Calculations on a (1 0 0) slab of perovskite O3RuY (11.6 Å film) with HSE (remark: doubtful: it includes the strain energy of another functional's geometry) yield a surface energy of 1.58 J/m².
With HISS, we obtain for a (1 0 1) slab of tetragonal Ge2Hf2Ti (P4/mbm, No. 127) (9.8 Å film) (remark: doubtful: it includes the strain energy of another functional's geometry) a surface energy of 2.36 J/m².
With r²SCAN, we obtain for a (1 1 0) slab of orthorhombic nickel germanide (5.8 Å film) (remark: doubtful: it includes the strain energy of another functional's geometry) a surface energy of 1.64 J/m².
Calculations on a (1 0 1) slab of tetragonal Ta4W5 (I4/mmm, No. 139) (6.1 Å film) with HSE (remark: doubtful: it includes the strain energy of another functional's geometry) yield a surface energy of 3.65 J/m².
Calculations on a (10-10) slab of trigonal AuPt2Sn6 (P-31m, No. 162) (17.3 Å film) with r²SCAN yield a surface energy of 0.92 J/m².
Calculations on the (100) surface of SrS3 (Aea2) (6.7 Å film) with PET-OMat-S (machine-learned potential) yield a surface energy of 0.24 J/m².
With SevenNet-0 (machine-learned potential), we obtain for the (100) surface of YZrBi (I4/mmm) (6.4 Å film) a surface energy of 0.90 J/m².
With HSE, we obtain for a (1 0 0) slab of tetragonal I5K2Mn (I4mm, No. 107) (8.3 Å film) a surface energy of 0.05 J/m².
With WC, we obtain for the (100) surface of LiSrBi (Pnma) (8.1 Å film) (remark: doubtful: it includes the strain energy of another functional's geometry) a surface energy of 0.82 J/m².
Calculations on a (0 1 0) slab of monoclinic Cs2H5N (Cm, No. 8) (4.4 Å film) with r²SCAN yield a surface energy of 0.12 J/m².
Calculations on a (1 0 0) slab of monoclinic As2InRbZn (C2/m, No. 12) (13.5 Å film) with r²SCAN yield a surface energy of 0.41 J/m².
With r²SCAN, we obtain for a (0 0 1) slab of tetragonal CMg2Ni4 (I41/amd, No. 141) (5.6 Å film) a surface energy of 1.54 J/m².